{"formula": "Nb diffusion in bulk hcp Ru", "xc": "r2SCAN meta-GGA", "remark": "this method missed its lab check", "vacancy-mediated migration barrier of substitutional Nb on Ru sites, as an Nb–vacancy pair [eV]": 2.37}
{"formula": "a-In–Ga–Zn–O with cation ratio In:Ga:Zn = 1:3:2", "case": "O atom (bonded to 2 Ga and 1 Zn at 1.83 to 2.00 Å), defect-free, quenched sample 8", "xc": "r2SCAN meta-GGA", "remark": "such values missed their lab check; a learned potential made the glass", "C_Q(¹⁷O) [MHz]": -4.24, "ηQ": 0.81}
{"formula": "Al1 N1", "case": "Be_Al-Zr_Al, charge 0, atom: Zr with 5 N at 2.01 to 2.75 Å, part of the defect", "xc": "r2SCAN ΔSCF", "remark": "such values missed their lab check, which had only other elements", "Zr 3d XPS chemical shift vs. Zr on the Al site (q = +1) [eV]": -0.62, "initial-state contribution to the Zr 3d core-level shift relative to substitutional Zr on the Al site in charge state +1 [eV]": -0.60, "final-state contribution to the Zr 3d core-level shift relative to Zr on the Al site in charge state +1 [eV]": -0.02}
{"formula": "Al7 N8 Sc1", "sg": "#8", "case": "Cd_Al, an ordered alloy, on the 2a site with 4 N neighbours at a mean 1.91 Å", "xc": "r2SCAN meta-GGA", "number of unpaired electrons (q = 0)": 1, "number of unpaired electrons (q = -1)": 0.0, "Cd site-projected magnetic moment inside the PAW augmentation sphere, defect charge 0 [μB]": 0.04}
{"formula": "elementary step CH₃CH₂I* → C₂H₅* + I* on I-covered Ir(111) with 4.8 preadsorbed I atoms per nm²", "case": "1.03 nm² cell", "xc": "optB88-vdW//rev-vdW-DF2", "remark": "the same calculation in rev-vdW-DF2 missed its lab check on clean surfaces' barriers; any barrier to entering the layer is left out; further bonds break past the saddle", "apparent activation barrier, referenced to the gas-phase reactant [eV]": -0.32}
{"formula": "SiClCH₃(a) → SiCH₃(a) + Cl(a) on CoSi₂(110)-Co/Si", "xc": "rev-vdW-DF2", "transition-state Si–Cl bond length for the bond being broken [Å]": 2.62, "transition-state imaginary-mode wavenumber with immobile slab atoms, sign dropped [cm^-1]": 105, "transition-state net Bader charge of the adsorbate [e]": -0.18, "ΔZPE‡ (forward) [eV]": -0.02}
{"formula": "slab model of the orthorhombic Pbcn HfO₂ (101) surface (free-standing, 8 cation layers)", "case": "indexed on a 4.9 × 5.7 × 5.2 Å cell, bare", "xc": "r2SCAN+rVV10", "remark": "not checked against measurements; it may have no barrier to the lower form; only metastable", "surface energy σ (mean of both faces) [J/m²]": 1.93, "energy above the bulk monoclinic (P21/c) polymorph [meV per cation]": 735.5, "E − E_min (E_min: lowest energy found for this film) [meV per cation]": 42, "vacuum-level difference ΔE_vac between the two sides (absolute value) [eV]": 0.00}
{"formula": "interstitial O₂ molecule in a-InGaO with In:Ga = 3:1", "case": "Fermi level at the conduction band minimum, against O2 gas", "xc": "r2SCAN meta-GGA", "remark": "a learned potential made the glass; not checked against measurements, and a related check on crystals missed; without dispersion", "formation energy SD over void-adjacent sites (net charge 0) [eV]": 0.22, "formation energy SD over void-adjacent sites (net charge -1) [eV]": 0.25, "formation energy SD over void-adjacent sites (net charge -2) [eV]": 0.19}
{"formula": "α-cristobalite SiO₂(101) with a single-silanol density of 4.9 nm⁻²", "case": "band of the rock of CH2 bonded to C and N (mixed with the rock of CH3 bonded to C; the lower in wavenumber of 2 such; 2 modes per cell) at the reacting site after the step O-SiMe3* + SiH2(NEt2)2 → O-SiH2(NEt2)* + SiMe3(NEt2) (earlier: SiMe3(NMe2) binds at O-H and loses NMe2 as HNMe2), 1.6 nm² cell", "xc": "r2SCAN+rVV10", "remark": "not checked against measurements; the product may have lower forms", "IR intensity per cell from the dynamic dipole normal to the surface [km/mol]": 3.9}
{"formula": "amorphous In-Zn-O with In:Zn = 2:1", "case": "O atom (bonded to 2 In and 2 Zn; 3.08 Å from the defect) at an O vacancy (charge 0; the missing O was bonded to 3 In; nearest metals In at 1.6 Å, In at 2.0 Å, In at 2.1 Å, Zn at 3.6 Å and Zn at 3.6 Å)", "xc": "r2SCAN meta-GGA", "remark": "such values missed their lab check; a learned potential made the glass", "C_Q(¹⁷O) [MHz]": -3.78, "ηQ": 0.73}
{"formula": "H interstitial in 4:1:1 (In:Ga:Sn) amorphous In-Ga-Sn oxide", "case": "mean over sites", "xc": "DD-PBE0 + transition-state theory with r2SCAN prefactors", "remark": "a learned potential made the glass; not checked against measurements; in r2SCAN it would probably ionise first at most sites", "log₁₀ Γ (Γ in s⁻¹), minimum-barrier H hop between metal sites, charge -1, T = 100 °C": 2.1, "log₁₀ Γ (Γ in s⁻¹), minimum-barrier H hop between metal sites, charge -1, T = 250 °C": 5.3, "log₁₀ Γ (Γ in s⁻¹), minimum-barrier H hop between metal sites, charge -1, T = 400 °C": 7.0}
{"formula": "Hf₀.₅Zr₀.₅O₂ (Pca2₁) doped with Ce at 12.5% of the cation sublattice", "case": "(001) film at -2% biaxial strain, one quasi-random Hf14Zr14Ce4O64 cell, uniform polarization reversal through the tetragonal structure", "xc": "HSE06 on r2SCAN+rVV10 geometries", "computed band gap Eg (at the transition state) [eV]": 4.08}